We ran r²SCAN on MgSi in P2_1/m, #11 (remark: metallic, and in good metals electrons carry most of the heat) and found that its ratio of bulk modulus to shear modulus is 1.80, its speed of longitudinal sound waves is 7.03 km/s, its shear sound velocity is 3.97 km/s, its average acoustic velocity is 4.42 km/s, its characteristic Debye temperature Θ is 493 K and its amorphous limit of the lattice thermal conductivity is 1.2 W/m-K.